PdAgZn4 in #65 by r2SCAN -> per-atom electron population of the occupied Pd(4d) states 9.6, centre of gravity of the occupied Pd 4d states with respect to the Fermi energy -3.24 eV, per-atom electron population of the occupied Ag(4d) states 9.9, centre of gravity of the occupied Ag 4d states with respect to the Fermi energy -5.56 eV, per-atom electron population of the occupied Zn(3d) states 10, centre of gravity of the occupied Zn 3d states with respect to the Fermi energy -7.78 eV
Na2Po5 in C2/m by r2SCAN+rVV10 -> per-atom electron population of the occupied Po(6p) states 4.3, centre of gravity of the occupied Po 6p states with respect to the Fermi energy -2.30 eV
C10H8N6Se2Zn in Cmce by r2SCAN+rVV10 -> per-atom electron population of the occupied H(1s) states 0.6, occupied H 1s band center relative to the valence band maximum -6.34 eV, per-atom electron population of the occupied Se(4p) states 4.3, occupied Se 4p band center relative to the valence band maximum -1.24 eV
ScTi4Rh5 in #123 by r2SCAN -> per-atom electron population of the occupied Sc(3d) states 1.8, centre of gravity of the occupied Sc 3d states with respect to the Fermi energy -2.54 eV, per-atom electron population of the occupied Ti(3d) states 2.7, centre of gravity of the occupied Ti 3d states with respect to the Fermi energy -2.91 eV, per-atom electron population of the occupied Rh(4d) states 8.3, centre of gravity of the occupied Rh 4d states with respect to the Fermi energy -3.52 eV